Within DFT-r2SCAN, MgAg₃ intermetallic (space group P4/mmm) (spin-orbit: if heavy) is found to have a phonon-limited resistivity at 300 K along the best direction in r2SCAN, with any correction for spin-orbit coupling of 3.44 μΩ cm, a ratio of the highest to the lowest resistivity by direction in r2SCAN, with any correction for spin-orbit coupling of 1.08, a phonon-limited resistivity at 77 K by Ziman's formula in r2SCAN, with any correction for spin-orbit coupling of 0.65 μΩ cm, a rise of the phonon-limited resistivity with temperature at 300 K in r2SCAN, with any correction for spin-orbit coupling of 0.353 % per K, a Drude lifetime of the electrons at 300 K of 20.4 fs and a plasma energy in r2SCAN of 8.24 eV.
Within DFT-HSE06, PdSe5 (space group R-3) is found to have a calculated band gap of 1.92 eV.
Within DFT-r2SCAN, the (100) surface plane of Cd₃Te₂S (space group Cmc2₁) is found to have an ionization potential of 5.85 eV.
Within DFT-r2SCAN, Li2MgTa2Nb2O8 (space group P2/m) is found to have an electronic permittivity by r2SCAN of 7.80.
Within r²SCAN+rVV10, cadmium iodate (space group P2₁/c) is found to have a shear modulus of 25.9 GPa and a Young's modulus of 63.6 GPa.
In experiments on WSi2 (I4/mmm), the resistivity is 12.5 μΩ cm (293 K). tetragonal tungsten disilicide (spin-orbit: if heavy) was studied in the Boltzmann equation for a metal (on r²SCAN's electron-phonon coupling, with PBEsol's spin-orbit correction), where its phonon-limited resistivity at 300 K equals 11.38 μΩ cm, its phonon-limited resistivity at 300 K along the best direction in r2SCAN, with any correction for spin-orbit coupling equals 8.92 μΩ cm, its ratio of the highest to the lowest resistivity by direction in r2SCAN, with any correction for spin-orbit coupling equals 1.48, its mean free path of electrons at 300 K in r2SCAN, with any correction for spin-orbit coupling equals 48.3 nm, its Drude lifetime of the electrons at 300 K in r2SCAN, with any correction for spin-orbit coupling equals 61.4 fs and its resistivity at 300 K of a square wire 8 nm wide in r2SCAN, with any correction for spin-orbit coupling equals 30.2 μΩ cm.
the bismuth platinum oxide Bi₇Pt₁₀O₂₄ (space group P1) was studied in DFT-r2SCAN, where its volume equals 13.1 Å³ per atom.
Within DFT-r2SCAN, the (101) surface plane of strontium yttrium oxide Sr₃YO₄ (space group I4/mmm) is found to have a surface energy of 0.43 J/m².